{"formula": "gas-phase ion-pair formation e⁻ + GeMeI → GeMe⁺ + I⁻ + e⁻", "xc": "B2GP-PLYP-D3(BJ)//ωB97X-D3(BJ)", "remark": "not checked against measurements", "thermochemical onset at 0 K [eV]": 6.97}
{"formula": "aqueous C3H4O3²⁻", "case": "singlet; ligand, in any protonation state: L-lactate", "xc": "ωB97M-V/SMD//B3LYP-D4 with no outer waters", "minimum donor-atom IAO partial charge [e]": -1.06}
{"formula": "Ta2AlC", "sg": "P63/mmc", "case": "vacancy-mediated migration of Cu, on Al's site, paired with a vacancy of Al", "xc": "optB86b-vdW on r²SCAN geometries", "remark": "not checked against measurements", "solute–vacancy binding enthalpy at 0 K (positive when the pair is bound) [eV]": -0.13}
{"formula": "HfSi (hafnium monosilicide)", "sg": "Pnma", "case": "V_Hf-V_Si divacancy", "xc": "r2SCAN", "remark": "this method missed its lab check on diffusion in compounds; a lower path may exist", "a-axis diffusion barrier [eV]": 2.26, "diffusion activation energy Q along the a axis, defect formation plus migration, stoichiometric composition at 300 °C [eV]": 6.08, "migration energy Em (∥ c) [eV]": 2.27, "activation energy for diffusion along c (formation + migration), stoichiometric crystal at 300 °C [eV]": 6.10}
{"formula": "gas-phase dissociative ionization e⁻ + Se(OH)(OiPr) → Se(OiPr)⁺ + OH + 2 e⁻", "xc": "B2GP-PLYP-D3(BJ)//ωB97X-D3(BJ)", "remark": "not checked against measurements", "thermochemical onset at 0 K [eV]": 11.08}
{"formula": "an isolated pair of neutral Zr and Mo atoms", "case": "lowest electronic state found, relative to the separate atoms", "xc": "scalar-relativistic Hartree-Fock", "remark": "not checked against measurements", "interatomic potential energy U(r) at r = 0.7 Å [eV]": 831.4, "interatomic potential energy U(r) at r = 0.8 Å [eV]": 512.6, "interatomic potential energy U(r) at r = 0.9 Å [eV]": 313.7, "interatomic potential energy U(r) at r = 1 Å [eV]": 191.3, "interatomic potential energy U(r) at r = 1.1 Å [eV]": 117.7, "interatomic potential energy U(r) at r = 1.2 Å [eV]": 73.09}
{"formula": "single Ru adatom on Ru(0001) with 25% of the surface-layer atoms replaced by Co", "xc": "r²SCAN+rVV10", "remark": "not checked against measurements; the added element's arrangement is assumed", "adatom migration barrier for hopping in the most favorable direction [eV]": 0.561}
{"formula": "SiH3 adsorbed on Si-terminated IrSi(011) (axes b < a < c)", "xc": "r²SCAN+rVV10//rev-vdW-DF2", "remark": "the same calculation in rev-vdW-DF2 missed its lab check; some starts fell apart, so it may be short-lived", "E_f (vs. SiH4(g), H2(g)) [eV]": -1.68}